DFT results

Crystal & Case & Method & Remark & Result \\
\hline
single Ir adatom at an A-type step on Ir(111) with Ag in every other edge site & - & r2SCAN+rVV10 & the adatom is metastable, as it's lower once it enters or rearranges the surface; the added element's arrangement is assumed & nearest-neighbour distance to Ir at the foot of the step 2.51 Å; Bader net atomic charge at the bottom of the step -0.10 e; absolute value of the Hirshfeld magnetic moment at the step's foot 0.39 Bohr magnetons \\
NH2NH adsorbed on Ru(0001) precovered with 5.9 NH per nm² & 1.02 nm² cell & optB88-vdW//rev-vdW-DF2 & the same calculation in rev-vdW-DF2 missed its lab check on clean surfaces & formation energy referenced to gas-phase NH$_{3}$ and H$_{2}$ 0.62 eV; ΔE$_{ads}$ relative to the clean surface (positive = weaker adsorption) 0.54 eV \\